Computed values

* interstitial F at the coincidence interface of B20 CoSi(001) with Ta-terminated WC-type TaN(0001), Γ = 1/1.54 atoms/nm², 8:21 interface supercell, twisted by 0°, TaN lattice strained -0.5% and -1.5%: RPBE (remark: not checked against measurements; an idealized interface, with no sites tried inside the TaN; the interface was relaxed in a higher electronic state) energy of the solute at its most stable segregation site minus that at an interstitial site in bulk CoSi -4.02 eV
* interstitial C at the coincidence interface of B20 CoSi(001) with N-terminated TiN(111), one solute atom per 1.15 nm², matched at 6:15 surface cells, rotated by 0°, TiN strained by 1.5% and -2.4%: RPBE (remark: not checked against measurements; an idealized interface, with no sites tried inside the TiN; the host has moments that may be an artifact; the interface was relaxed in a higher electronic state) energy of the solute at its most stable segregation site minus that at an interstitial site in bulk CoSi -3.39 eV